DFT results

At the ωB97M-V//ωB97X-D3(BJ) level, gaseous (CH2SiH2)3 (name: 1,3,5-trisilacyclohexane) shows a vertical ionization energy of 10.28 eV and an adiabatic ionization energy of 9.37 eV. At the DFT-PBEsol level, interstitial Ge diffusion in zinc-blende GaAs (path: the lowest for long-range travel, charge +2) (remark: the same calculation in r2SCAN missed its lab check) shows a migration volume (positive if pressure raises the barrier) of 7.4 Å³, a slope of the migration barrier with tensile biaxial strain in the (001) plane (minimum over orientations) of -39 meV/%, a slope of the migration barrier with tensile biaxial strain in the (001) plane (maximum over orientations) of -29 meV/%, a slope of the migration barrier with tensile strain under uniaxial stress along [110] (minimum over orientations) of -54 meV/% and a slope of the migration barrier with tensile strain under uniaxial stress along [110] (maximum over orientations) of 16 meV/%.